ReMoO6 (#129) by GGA-PBE (remark: doubtful: it includes the strain energy of another functional's geometry) → energy relative to the P4212 order -13.21 meV/atom